DFT results

## gallium(III) nitride, interstitial nitrogen neighboring a manganese substitutional on gallium, charge 0, spin 5/2, about C1 symmetry, nucleus: Ga with 4 N at 1.93 to 1.96 Å, 3.1 Å from the atom with the most spin
HSE06 results
remark: a state with opposed spins is lower; not HSE06's ground state; the isotropic part lacks core polarization
principal ⁶⁹Ga hyperfine value (smallest in size): 8.84 MHz
principal ⁶⁹Ga hyperfine value (middle in size): 9.24 MHz
principal ⁶⁹Ga hyperfine value (largest in size): 11.4 MHz